Simulation summary

- monoclinic Fr2Ti2O5 (C2/m), at 600 K: r2SCAN+U κL ∥ a (within one 100 nm grain) 1.5 W/(m·K), lattice thermal conductivity along the b axis within a single 100 nm grain 1.9 W/(m·K), phonon thermal conductivity in the c direction inside one 100 nm grain 0.70 W/(m·K)
- rhombohedral silver metavanadate (R-3), at 300 K: r2SCAN meta-GGA κL ∥ a (within one 100 nm grain) 2.4 W/(m·K), lattice thermal conductivity along the b axis within a single 100 nm grain 2.4 W/(m·K), phonon thermal conductivity in the c direction inside one 100 nm grain 1.3 W/(m·K)
- orthorhombic CsDyZnSe3 (Cmcm), at 300 K: r2SCAN+rVV10 κL ∥ a (within one 100 nm grain) 2.0 W/(m·K), lattice thermal conductivity along the b axis within a single 100 nm grain 0.51 W/(m·K), phonon thermal conductivity in the c direction inside one 100 nm grain 1.1 W/(m·K)
- Sr2TaN3 (C2/c), at 600 K: r2SCAN meta-GGA κL ∥ a (within one 100 nm grain) 1.4 W/(m·K), lattice thermal conductivity along the b axis within a single 100 nm grain 1.1 W/(m·K), phonon thermal conductivity in the c direction inside one 100 nm grain 1.1 W/(m·K)
- orthorhombic Sr2BiVO6 (Cmc2_1), at 300 K: r2SCAN meta-GGA κL ∥ a (within one 100 nm grain) 1.2 W/(m·K), lattice thermal conductivity along the b axis within a single 100 nm grain 0.70 W/(m·K), phonon thermal conductivity in the c direction inside one 100 nm grain 2.1 W/(m·K)
- tetragonal Zr3Pd4Bi2Sb2 (I-42m), at 600 K: r2SCAN meta-GGA κL ∥ a (within one 100 nm grain) 2.0 W/(m·K), lattice thermal conductivity along the b axis within a single 100 nm grain 2.0 W/(m·K), phonon thermal conductivity in the c direction inside one 100 nm grain 1.8 W/(m·K)
- rhombohedral CaMgIn4S8 (R3m), at 600 K: r2SCAN meta-GGA κL ∥ a (within one 100 nm grain) 0.90 W/(m·K), lattice thermal conductivity along the b axis within a single 100 nm grain 0.90 W/(m·K), phonon thermal conductivity in the c direction inside one 100 nm grain 0.85 W/(m·K)
- triclinic V7S8 (P-1), at 300 K: r2SCAN meta-GGA κL ∥ a (within one 100 nm grain) 4.7 W/(m·K), lattice thermal conductivity along the b axis within a single 100 nm grain 4.6 W/(m·K), phonon thermal conductivity in the c direction inside one 100 nm grain 6.0 W/(m·K)
- SbBO4 (I41/amd), at 300 K: r2SCAN meta-GGA κL ∥ a (within one 100 nm grain) 12 W/(m·K), lattice thermal conductivity along the b axis within a single 100 nm grain 12 W/(m·K), phonon thermal conductivity in the c direction inside one 100 nm grain 15 W/(m·K)
- rhombohedral CaLaPS (R3m), at 300 K: r2SCAN+rVV10 κL ∥ a (within one 100 nm grain) 5.5 W/(m·K), lattice thermal conductivity along the b axis within a single 100 nm grain 5.5 W/(m·K), phonon thermal conductivity in the c direction inside one 100 nm grain 2.6 W/(m·K)
- monoclinic Sr5As2P6 (C2/m), at 600 K: r2SCAN+rVV10 κL ∥ a (within one 100 nm grain) 1.2 W/(m·K), lattice thermal conductivity along the b axis within a single 100 nm grain 1.2 W/(m·K), phonon thermal conductivity in the c direction inside one 100 nm grain 1.2 W/(m·K)
- MgCrSe2 (P4/mmm), at 600 K: r2SCAN meta-GGA (remark: metallic, and in good metals electrons carry most of the heat; the lattice part leaves out scattering by electrons, so may be too high) κL ∥ a (within one 100 nm grain) 2.5 W/(m·K), lattice thermal conductivity along the b axis within a single 100 nm grain 2.5 W/(m·K), phonon thermal conductivity in the c direction inside one 100 nm grain 2.0 W/(m·K)